Calculated properties

When the (11-20) surface plane of Hf2C [R-3m] (6.5 Å film) is calculated with PBEsol, the γ_surf is 2.99 J/m².
In the lab, undoped MgSiO3 (enstatite, Pbca) shows a band gap of 8.8 eV (300 K, normal-incidence specular reflectance). We ran DD-PBE0 on S substituting for O (4-fold site) in bridgmanite (MgSiO3) [Pnma] (1 in 24) and found that its calculated widest band gap in the vicinity of the Fermi level is 7.378 eV and its calculated ε(lowest unoccupied) − ε(highest occupied) is 7.378 eV.
When MgFe3C [R-3m] is calculated with HSEsol, the highest spin moment of any atom is 2.624 μB.
We ran SOGGA on the (100) surface plane of YScNi2Zn [Imm2] (10.3 Å film) and found that its work function Φ is 3.60 eV.
We ran HSE06 on the point defect Ge_{Al} (site 1 of 2) in Ga3Al2BAs6 [P1] (1 in 4) and found that its calculated widest band gap in the vicinity of the Fermi level is 0.586 eV and its calculated ε(lowest unoccupied) − ε(highest occupied) is 0.000 eV.
We ran HSE06 on the point defect Li_{V} in D022 vanadium trialuminide (1 in 9) and found that its average DOS within approximately ±0.4 eV of the Fermi level is 0.159 states/eV per atom.
When a sheet of In2S2Se [R-3m] (2 layers) is calculated with HSE06+D3 (remark: doubtful: the cells may differ in a second way, such as a distortion that only some of them made, so their differences needn't come from the stated change), the energy of cleavage is 0.12 J/m².
We ran N12 on the (100) surface plane of CaNi2O5 [Pmmn] (8.9 Å film) (remark: doubtful: the cells may be in different spin or electronic states, so their differences needn't come from the stated change) and found that its average DOS within approximately ±0.2 eV of the Fermi level is 0.404 states/eV per atom, its spin polarization around the Fermi energy is -47.41 % and its highest spin moment of any atom is 0.580 μB.